DFT results

Q: What does DFT-r2SCAN give for AlAs (space group F-43m) (in shear on (110) along [001], other stresses relaxed)?
A: The true shear stress at a shear strain of 1.4% is 0.83 GPa, the true shear stress at a shear strain of 3.5% is 2.05 GPa, the true shear stress at a shear strain of 7% is 4.10 GPa, the true shear stress at a shear strain of 10.5% is 6.15 GPa, the true shear stress at a shear strain of 14% is 8.22 GPa and the true shear stress at a shear strain of 17.5% is 10.3 GPa.

Task: estimate the RPBE result for cubic TaKO<sub>3</sub> (space group Pm-3m, #221) (cubic perovskite, (001)[110] shear, remaining stress components relaxed).
Answer: true shear stress at a shear strain of 1.4% 1.36 GPa and true shear stress at a shear strain of 3.5% 3.41 GPa

Task: estimate the DFT-r2SCAN result for tetragonal Pt<sub>2</sub>Si (space group I4/mmm, #139) (under (011)[100] shear, all other stress components relaxed).
Answer: true shear stress at a shear strain of 8.3% 8.91 GPa

Q: What does RPBE give for an ordered alloy with As on 1 of 16 Ge sites in Ge (space group Fd-3m, #227) (charge-neutral Ge<sub>15</sub>As cell with F-43m symmetry, sheared on the (111) plane in the [11-2] direction, remaining stresses relaxed to zero)?
A: The true shear stress at a shear strain of 1.4% is 0.37 GPa, the true shear stress at a shear strain of 3.5% is 0.88 GPa, the true shear stress at a shear strain of 7% is 1.63 GPa, the true shear stress at a shear strain of 10.5% is 2.32 GPa, the true shear stress at a shear strain of 14% is 2.93 GPa and the true shear stress at a shear strain of 17.5% is 3.44 GPa.

Task: estimate the DFT-r2SCAN result for cubic ZrN (space group Fm-3m, #225) (under (110)[001] shear, all other stress components relaxed).
Answer: true shear stress at a shear strain of 1.4% 1.77 GPa, true shear stress at a shear strain of 3.5% 4.45 GPa, true shear stress at a shear strain of 7% 9.07 GPa, true shear stress at a shear strain of 10.5% 14.1 GPa, true shear stress at a shear strain of 14% 19.3 GPa and true shear stress at a shear strain of 17.5% 24.4 GPa

Q: What does DFT-PBEsol give for Co (space group P63/mmc) (under a constant hydrostatic pressure of 8 GPa, in shear on (0001) along [1-100], other stresses relaxed, stress and strain counted from the hydrostatic state)?
A: The true shear stress at a shear strain of 14% is 4.73 GPa.

Task: estimate the DFT-r2SCAN result for IrAl3 (space group P63/mmc) (Na3As-type structure, in shear on (11-20) along [1-100], other stresses relaxed).
Answer: true shear stress at a shear strain of 1.4% 0.53 GPa, true shear stress at a shear strain of 3.5% 1.57 GPa, true shear stress at a shear strain of 7% 3.46 GPa, true shear stress at a shear strain of 10.5% 4.86 GPa, true shear stress at a shear strain of 14% 6.68 GPa and true shear stress at a shear strain of 17.5% 8.27 GPa

Q: What does DFT-r2SCAN give for hexagonal NbSi<sub>2</sub> (space group P6<sub>2</sub>22, #180) (C40 structure, (0001)[-12-10] shear, all other stress components relaxed)?
A: The true shear stress at a shear strain of 21% is 23.2 GPa, the true shear stress at a shear strain of 21.4% is 23.1 GPa, the true shear stress at a shear strain of 21.9% is 23.0 GPa, the true shear stress at a shear strain of 22.3% is 22.8 GPa, the true shear stress at a shear strain of 22.8% is 21.6 GPa and the true shear stress at a shear strain of 24.5% is 6.65 GPa.